Task: estimate the transition-state theory with Eckart tunneling on PW6B95-D3(BJ)//ωB97X-D3(BJ) result for the gas-phase protolysis Nb((CH3)3CN)(N(CH3)2)3 + (CH3)3CNH2 → Nb((CH3)3CNH)((CH3)3CN)(N(CH3)2)2 + HN(CH3)2 (remark: the same calculation in ωB97M-V missed its lab check on rates).
Answer: log10 of the rate constant in cm³ molecule⁻¹ s⁻¹ (100 °C, high-pressure limit) -18.9, log10 of the rate constant in cm³ molecule⁻¹ s⁻¹ (200 °C, high-pressure limit) -18.4, log10 of the rate constant in cm³ molecule⁻¹ s⁻¹ (300 °C, high-pressure limit) -18.1 and log10 of the rate constant in cm³ molecule⁻¹ s⁻¹ (400 °C, high-pressure limit) -17.8

Q: What does transition-state theory with Eckart tunneling on PW6B95-D3(BJ)//ωB97X-D3(BJ) give for the gas-phase protolysis Ir(acac)(CO)2 + HBr → IrBr(CO)2 + Hacac (Hacac: acetylacetone (enol), acac: acetylacetonate) (remark: the same calculation in ωB97M-V missed its lab check on rates)?
A: The log10 of the rate constant in cm³ molecule⁻¹ s⁻¹ (100 °C, high-pressure limit) is -22.7, the log10 of the rate constant in cm³ molecule⁻¹ s⁻¹ (200 °C, high-pressure limit) is -20.8, the log10 of the rate constant in cm³ molecule⁻¹ s⁻¹ (300 °C, high-pressure limit) is -19.5 and the log10 of the rate constant in cm³ molecule⁻¹ s⁻¹ (400 °C, high-pressure limit) is -18.6.

Task: estimate the transition-state theory with Eckart tunneling on PW6B95-D3(BJ)//ωB97X-D3(BJ) result for the gas-phase protolysis Ti(CH3)Cl3 + CH3CH(CH3)OH → Ti(CH3CH(CH3)O)Cl3 + CH4 (remark: the same calculation in ωB97M-V missed its lab check on rates).
Answer: log10 of the rate constant in cm³ molecule⁻¹ s⁻¹ (100 °C, high-pressure limit) -19.7, log10 of the rate constant in cm³ molecule⁻¹ s⁻¹ (200 °C, high-pressure limit) -19.0, log10 of the rate constant in cm³ molecule⁻¹ s⁻¹ (300 °C, high-pressure limit) -18.5 and log10 of the rate constant in cm³ molecule⁻¹ s⁻¹ (400 °C, high-pressure limit) -18.1

Task: estimate the transition-state theory with Eckart tunneling on ωB97M-V//ωB97X-D3(BJ) result for the gas-phase reaction Hf(MeCp)2(CH3)2 + Si(OH)2(OSiH3)2 → Hf(OSi(OH)(OSiH3)2)(MeCp)2(CH3) + CH4 (second reactant: a molecular model of a geminal silanol; surface modeled: silica) (remark: not checked against measurements; overstated, as the saddle lies below the reactants).
Answer: log10 of the rate constant in cm³ molecule⁻¹ s⁻¹ (100 °C, high-pressure limit) -18.5, log10 of the rate constant in cm³ molecule⁻¹ s⁻¹ (200 °C, high-pressure limit) -18.5, log10 of the rate constant in cm³ molecule⁻¹ s⁻¹ (300 °C, high-pressure limit) -18.5 and log10 of the rate constant in cm³ molecule⁻¹ s⁻¹ (400 °C, high-pressure limit) -18.5

Task: estimate the transition-state theory with Eckart tunneling on r2SCAN-D4//ωB97X-D3(BJ) result for the gas-phase reaction Ti(CH3O)2I2 + CH3OH → Ti(CH3O)3I + HI (remark: the same calculation in ωB97M-V missed its lab check on rates).
Answer: log10 of the rate constant in cm³ molecule⁻¹ s⁻¹ (100 °C, high-pressure limit) -12.8, log10 of the rate constant in cm³ molecule⁻¹ s⁻¹ (200 °C, high-pressure limit) -13.2, log10 of the rate constant in cm³ molecule⁻¹ s⁻¹ (300 °C, high-pressure limit) -13.5 and log10 of the rate constant in cm³ molecule⁻¹ s⁻¹ (400 °C, high-pressure limit) -13.6

Task: estimate the transition-state theory with Eckart tunneling on r2SCAN-D4//ωB97X-D3(BJ) result for the gas-phase abstraction Rh(MeCp)(chd) + CH3 → Rh(cyclo[C(CH2)CHCHCHCH])(chd) + CH4 (chd: 1,3-cyclohexadiene) (remark: not checked against measurements).
Answer: log10 of the rate constant in cm³ molecule⁻¹ s⁻¹ (100 °C, high-pressure limit) -16.7, log10 of the rate constant in cm³ molecule⁻¹ s⁻¹ (200 °C, high-pressure limit) -16.1, log10 of the rate constant in cm³ molecule⁻¹ s⁻¹ (300 °C, high-pressure limit) -15.6 and log10 of the rate constant in cm³ molecule⁻¹ s⁻¹ (400 °C, high-pressure limit) -15.2

Task: estimate the transition-state theory with Eckart tunneling on r2SCAN-D4//ωB97X-D3(BJ) result for the ligand redistribution WOCl4(g) + In(CH3)3(g) → WO(CH3)Cl3(g) + In(CH3)2Cl(g) (remark: not checked against measurements; overstated, as the saddle lies below the reactants).
Answer: log10 of the rate constant in cm³ molecule⁻¹ s⁻¹ (100 °C, high-pressure limit) -14.4, log10 of the rate constant in cm³ molecule⁻¹ s⁻¹ (200 °C, high-pressure limit) -14.8, log10 of the rate constant in cm³ molecule⁻¹ s⁻¹ (300 °C, high-pressure limit) -14.9 and log10 of the rate constant in cm³ molecule⁻¹ s⁻¹ (400 °C, high-pressure limit) -15.1

Task: estimate the transition-state theory with Eckart tunneling on PW6B95-D3(BJ)//ωB97X-D3(BJ) result for the gas-phase reaction Sn(CH3O)Cl3 + CH3OH → Sn(CH3O)2Cl2 + HCl (remark: the same calculation in ωB97M-V missed its lab check on rates).
Answer: log10 of the rate constant in cm³ molecule⁻¹ s⁻¹ (100 °C, high-pressure limit) -21.4, log10 of the rate constant in cm³ molecule⁻¹ s⁻¹ (200 °C, high-pressure limit) -20.0, log10 of the rate constant in cm³ molecule⁻¹ s⁻¹ (300 °C, high-pressure limit) -19.1 and log10 of the rate constant in cm³ molecule⁻¹ s⁻¹ (400 °C, high-pressure limit) -18.4

Task: estimate the transition-state theory with Eckart tunneling on PW6B95-D3(BJ)//ωB97X-D3(BJ) result for the gas-phase protolysis Ni(CH2CHCH2)Cp + CH3CH(CH3)OH → Ni(CH3CH(CH3)O)Cp + CH3CHCH2 (remark: the same calculation in ωB97M-V missed its lab check on rates; needs a change of spin, so may be far slower; another path, which needs no crossing of spins, may set the rate).
Answer: log10 of the rate constant in cm³ molecule⁻¹ s⁻¹ (100 °C, triplet path, high-pressure limit) -22.6, log10 of the rate constant in cm³ molecule⁻¹ s⁻¹ (200 °C, triplet path, high-pressure limit) -21.1, log10 of the rate constant in cm³ molecule⁻¹ s⁻¹ (300 °C, triplet path, high-pressure limit) -20.0 and log10 of the rate constant in cm³ molecule⁻¹ s⁻¹ (400 °C, triplet path, high-pressure limit) -19.1

Task: estimate the transition-state theory with Eckart tunneling on PBE0-D3(BJ)//ωB97X-D3(BJ) result for the gas-phase silylation MnCp2 + SiH4 → Mn(SiH3)Cp + CpH (remark: not checked against measurements; a ground state's spin is unsure).
Answer: log10 of the rate constant in cm³ molecule⁻¹ s⁻¹ (100 °C, high-pressure limit) -27.8, log10 of the rate constant in cm³ molecule⁻¹ s⁻¹ (200 °C, high-pressure limit) -24.5, log10 of the rate constant in cm³ molecule⁻¹ s⁻¹ (300 °C, high-pressure limit) -22.4 and log10 of the rate constant in cm³ molecule⁻¹ s⁻¹ (400 °C, high-pressure limit) -20.8

Task: estimate the transition-state theory with Eckart tunneling on PW6B95-D3(BJ)//ωB97X-D3(BJ) result for the gas-phase abstraction AlH(CH3)2 + O → AlH(CH2)(CH3) + OH (remark: in ωB97M-V at 300 °C it's limited by collisions, so only an upper bound; overstated, as the saddle lies below the reactants; the pair may be trapped as a complex).
Answer: log10 of the rate constant in cm³ molecule⁻¹ s⁻¹ (100 °C, high-pressure limit) -9.2, log10 of the rate constant in cm³ molecule⁻¹ s⁻¹ (200 °C, high-pressure limit) -9.2, log10 of the rate constant in cm³ molecule⁻¹ s⁻¹ (300 °C, high-pressure limit) -9.1 and log10 of the rate constant in cm³ molecule⁻¹ s⁻¹ (400 °C, high-pressure limit) -9.1

Task: estimate the transition-state theory with Eckart tunneling on ωB97M-V//ωB97X-D3(BJ) result for the ligand redistribution Pt(CH3)Cl(CO)2(g) + Al(CH3)3(g) → Pt(CH3)2(CO)2(g) + Al(CH3)2Cl(g) (remark: not checked against measurements; overstated, as the saddle lies below the reactants).
Answer: log10 of the rate constant in cm³ molecule⁻¹ s⁻¹ (100 °C, high-pressure limit) -13.6, log10 of the rate constant in cm³ molecule⁻¹ s⁻¹ (200 °C, high-pressure limit) -14.0, log10 of the rate constant in cm³ molecule⁻¹ s⁻¹ (300 °C, high-pressure limit) -14.2 and log10 of the rate constant in cm³ molecule⁻¹ s⁻¹ (400 °C, high-pressure limit) -14.4